DFT results

Crystal	Space group	System	Functional	Remark	Result
trigonal lanthanum palladium tin germanide La3PdSn3Ge2	No. 157	neutral antisite palladium on the germanium sublattice, 27-site supercell, all Δμ = 0 relative to the elemental phases	optB88-vdW	doubtful: it includes the strain energy of another functional's geometry	defect formation energy -0.76 eV
tetragonal calcium gold antimonide Ca4Au3Sb	No. 139	neutral antimony monovacancy, 32-site supercell, all Δμ = 0 relative to the elemental phases	DFT (PBEsol)	doubtful	defect formation energy 1.92 eV
(010) orthorhombic gold antimonide Au3Sb2 surface	No. 55	16.8 Å thick	DFT (PBEsol)	doubtful	density of states within about 0.2 eV of the Fermi level 0.389 states/eV per atom
HfTi3Bi2P2	P3m1	(11-20) surface, 7.3 Å film	DFT (PBEsol)	-	surface energy 1.60 J/m²
Ta4AlSi	I422	-	r2SCAN+SOC	-	density of states within about 0.4 eV of the Fermi level 0.540 states/eV per atom
trigonal AsGaIn3P3	No. 156	neutral arsenic monovacancy, 32-atom supercell	hybrid DFT (HSE06)	-	calculated widest gap near the Fermi level 0.376 eV; calculated gap between filled and empty levels 0.000 eV
tetragonal Cd4F6O	No. 137	sulfur atom occupying a fluorine lattice site (site 1 of 2), 1/24 substitution	hybrid DFT (HSE06)	-	substitution energy 5.39 eV
CaCo2Sb2	I4/mmm	(101) surface, 11.8 Å film	optPBE-vdW	-	net moment 0.39 μB per atom
(11-20) trigonal AsI6MnTl surface	No. 149	3.7 Å thick	DFT (PBEsol)	-	ionization potential 5.79 eV
(110) tetragonal intermetallic Fe5Ir surface	No. 123	7.9 Å thick	hybrid DFT (HSE06)	-	net moment 2.67 μB per atom
cubic hafnium zirconium nitride Hf3ZrN	No. 221	-	r2SCAN-L	-	density of states within about 0.4 eV of the Fermi level 0.868 states/eV per atom
Mg2InBi	P4/mmm	P substituting for Bi, 1 in 8	rev-vdW-DF2	-	density of states within about 0.4 eV of the Fermi level 0.397 states/eV per atom
trigonal hafnium platinum sulfide Hf3PtS8	No. 164	gallium atom occupying a platinum lattice site, 1/4 substitution	r2SCAN+rVV10	-	calculated gap between filled and empty levels 0.000 eV
(100) monoclinic ordered InP0.5Sb0.5 surface	No. 5	17.5 Å thick	DFT (r2SCAN)	-	electron affinity 4.08 eV
rocksalt PbPo	-	neutral antisite lead on the polonium sublattice, Po-rich limit, 32-atom supercell	BEEF-vdW	doubtful: it includes the strain energy of another functional's geometry	defect formation energy 2.23 eV
(110) tetragonal intermetallic FePtCu2 surface	No. 99	9.5 Å thick	DFT (PBEsol)	-	work function 4.94 eV
monoclinic intermetallic AgAu3Sn	No. 15	-	OFR2	doubtful: it includes the strain energy of another functional's geometry	energy of formation -0.04 eV per atom
cubic HLaO	No. 216	-	DFT (r2SCAN)	-	lattice constant a 5.673 Å
trigonal AlGaO6Si2	No. 157	-	hybrid DFT (HSE06)	-	volume 11.3 Å³ per atom
monoclinic ordered In0.5Al0.5S	No. 5	-	optB88-vdW	-	hole mass (harmonic mean over directions) 1.103 m_e
monoclinic intermetallic La4Co2Zn3	No. 10	-	MACE-MPA-0 (machine-learned potential)	-	energy of formation -0.26 eV per atom
tetragonal strontium palladium arsenide Sr2Pd4As3	No. 119	-	DFT (PBEsol)	-	density of states within about 0.4 eV of the Fermi level 0.425 states/eV per atom
CaIr2RhAl4	R-3m	-	hybrid DFT (HSE06)	-	density of states within about 0.2 eV of the Fermi level 0.108 states/eV per atom
triclinic intermetallic Fe2Co3Ni3	No. 2	-	hybrid DFT (HSE06)	-	calculated band gap 0.00 eV
orthorhombic intermetallic CuSn2	No. 62	-	SG4	-	calculated band gap 0.00 eV
tetragonal AgBSe2	No. 122	-	DFT (r2SCAN)	-	calculated smallest direct gap 2.143 eV
orthorhombic Ge2I8K3Rb	No. 38	-	DFT (PBEsol)	doubtful: it relaxed to a cell whose proportions differ from the given one's by over 8%	mean electron mass 0.13 electron masses
TiTa6Nb2	P-3m1	-	PET-OMAD-S (machine-learned potential)	-	volume 17.5 Å³ per atom
orthorhombic lanthanum gold sulfide LaAuS2	No. 57	neutral lanthanum monovacancy, 32-site supercell, all Δμ = 0 relative to the elemental phases	hybrid DFT (HSE06)	doubtful: it includes the strain energy of another functional's geometry	defect formation energy 9.10 eV
FeLiO6Si2 pyroxene	No. 15	manganese atom occupying an iron lattice site, 1/4 substitution	mBEEF	not the ground state; doubtful: it includes the strain energy of another functional's geometry	substitution energy -0.99 eV
tetragonal cesium magnesium hydride Cs3MgH5	No. 140	antimony atom occupying a magnesium lattice site, 1/4 substitution	hybrid DFT (HSE06)	doubtful: it includes the strain energy of another functional's geometry	substitution energy 2.60 eV
(100) tetragonal AlBCu2Se4 surface	No. 82	10.8 Å thick	DFT (PBEsol)	-	surface energy 0.88 J/m²